Computed values

MoN (space group Pnma, No. 62), diffusion of interstitial P, at the energy minimum P displaces one N atom and sits on its lattice site | RPBE on rescaled r²SCAN geometries (remark: not checked against measurements; the small cell strains the interstitial, raising its energy; the small cell strains the saddle, raising its energy; a lower path may have been missed; reaching this path from the most stable site may cost more) | diffusion barrier in the (100) plane without zero-point correction 3.26 eV | diffusion barrier in the (100) plane with r2SCAN zero-point correction 3.24 eV